Compound & Space group & System & Method & Remark & Result \\
\hline
α-quartz SiO2 & P3221 & Y on Si's site, charge +1, spin 1, about C1 symmetry, nucleus: Si with 4 O at 1.60 to 1.66 Å, 1.66 Å from the atom with the most spin & PBEsol on HSE06 geometries & a lower, rearranged state exists & spin-up minus spin-down electron count in the atom's Voronoi cell 0.000 electrons \\
silicon & - & vacancy–germanium defect pair (V$_\text{Si}$–Ge$_\text{Si}$), charge -1, spin 3/2, about C3v symmetry, nucleus: Si with 4 Si at 2.36 to 2.37 Å, 6.54 Å from the atom with the most spin, mean of 3 alike & DD-PBE0 on HSE06 geometries & the ground state is unsure & spin-up minus spin-down electron count in the atom's Voronoi cell 0.031 electrons \\
disilicon dinitride oxide & Cmc2$_1$ & carbon–carbon defect pair (C$_\text{N}$–C$_\text{N}$), charge +1, spin 1/2, about C1 symmetry, nucleus: Si with 1 O at 1.59 Å, 1 N at 1.70 Å and 2 C at 1.82 to 1.84 Å, 1.82 Å from the atom with the most spin & DD-PBE0 on HSE06 geometries & this charge is never the stable one & spin-up minus spin-down electron count in the atom's Voronoi cell 0.025 electrons \\
β-Si3N4 & P63/m & interstitial Ta, charge +1, spin 1, about S6 symmetry, nucleus: Si with 4 N at 1.71 to 1.77 Å, 2.82 Å from the atom with the most spin, mean of 6 alike & HSE & - & spin-up minus spin-down electron count in the atom's Voronoi cell 0.017 electrons; spin-up minus spin-down p occupation in the atom's PAW sphere 0.002 electrons; N$_d$↑ − N$_d$↓ in the atom's PAW sphere 0.004 electrons \\
zircon-type hafnium orthosilicate & - & vacancy–vacancy defect pair (V$_\text{O}$–V$_\text{Hf}$), charge -3, spin 1/2, about Cs symmetry, nucleus: Si with 3 O at 1.63 Å, with the most spin & PBEsol on HSE06 geometries & - & spin-up minus spin-down electron count in the atom's Voronoi cell 0.585 electrons \\
germanium & - & germanium vacancy, at the measured lattice, charge -1, spin 1/2, about Cs symmetry, nucleus: Ge with 4 Ge at 2.46 to 2.53 Å, 5.75 Å from the atom with the most spin & DD-PBE0 on HSE06 geometries & probably depends on the cell's size; sensitive to the k-mesh & spin-up minus spin-down electron count in the atom's Voronoi cell 0.028 electrons \\
m-hafnium dioxide & - & hydrogen–lanthanum defect pair (H$_\text{i}$–La$_\text{Hf}$), charge -1, spin 1/2, about C1 symmetry, nucleus: La with 7 O at 2.24 to 2.48 Å and 1 H at 2.83 Å, part of the defect, 3.51 Å from the atom with the most spin & DD-PBE0 on HSE06 geometries & this charge is never the stable one & spin-up minus spin-down electron count in the atom's Voronoi cell 0.004 electrons \\
aluminum nitride & - & vacancy–oxygen defect pair (V$_\text{Al}$–O$_\text{N}$), charge 0, spin 1, about Cs symmetry, nucleus: Al with 4 N at 1.87 to 1.89 Å, 1.87 Å from the atom with the most spin, mean of 2 alike, the lower in isotropic coupling's size of 2 such & DD-PBE0 on HSE06 geometries & - & spin-up minus spin-down electron count in the atom's Voronoi cell -0.001 electrons \\
zinc-blende Si$_{0.5}$Ge$_{0.5}$ & F$\bar{4}$3m & vacancy–boron defect pair (V$_\text{Si}$–B$_\text{Si}$), an ordered alloy, charge 0, spin 1/2, about Cs symmetry, nucleus: Si with 4 Ge at 2.40 to 2.41 Å, 6.11 Å from the atom with the most spin, mean of 2 alike & PBEsol on HSE06 geometries & - & spin-up minus spin-down electron count in the atom's Voronoi cell 0.018 electrons \\
bixbyite In2O3 & Ia-3 & Ru on In's site, charge +2, spin 3/2, on the In site with 6 O at a mean 2.18 Å, about S6 symmetry, nucleus: In with 6 O at 2.10 to 2.33 Å, 3.36 Å from the atom with the most spin, mean of 6 alike & HSE & - & spin-up minus spin-down electron count in the atom's Voronoi cell 0.008 electrons; s contribution to the site's PAW-sphere spin magnetisation 0.003 electrons; spin-up minus spin-down p occupation in the atom's PAW sphere 0.005 electrons; N$_d$↑ − N$_d$↓ in the atom's PAW sphere 0.002 electrons \\
zinc-blende InP & F-43m & vacancy of P, charge +2, spin 1/2, about C3v symmetry, nucleus: P with 4 In at 2.51 to 2.59 Å, 2.51 Å from the atom with the most spin, mean of 3 alike & HSE & this charge is never the stable one & spin-up minus spin-down electron count in the atom's Voronoi cell 0.019 electrons; spin-up minus spin-down p occupation in the atom's PAW sphere 0.009 electrons; N$_d$↑ − N$_d$↓ in the atom's PAW sphere 0.001 electrons \\
4H-silicon carbide & - & vacancy–boron defect pair (V$_\text{C}$–B$_\text{C}$), 4H polytype, charge 0, spin 1/2, on the quasi-cubic site of C and the quasi-cubic site of C, about C1 symmetry, nucleus: Si with 2 C at 1.87 Å and 1 B at 1.92 Å, 3.23 Å from the atom with the most spin & HSE & - & spin-up minus spin-down electron count in the atom's Voronoi cell 0.113 electrons; s contribution to the site's PAW-sphere spin magnetisation 0.010 electrons; spin-up minus spin-down p occupation in the atom's PAW sphere 0.028 electrons; N$_d$↑ − N$_d$↓ in the atom's PAW sphere 0.008 electrons \\